{"compound": "protolytic elimination of HF from PtF6 + CH3SH to form Pt(CH3S)F5 in the gas phase", "method": "ωB97X-D3(BJ)", "first reactant's reacting Pt–F bond length [Å]": 1.82, "Mayer bond order in reactant 1 of the Pt–F bond involved in the reaction": 0.93, "Hirshfeld atomic charge on platinum in reactant 1 [e]": 1.05, "d(H–S) of the reacting bond in the second reactant [Å]": 1.34, "Mayer bond order of the reacting H-S bond in the second reactant": 0.98}